{"formula": "Co3Ni4Ag", "sg": "P2/m", "xc": "SevenNet-0 (machine-learned potential)", "volume per atom [Å^3/atom]": 11.7}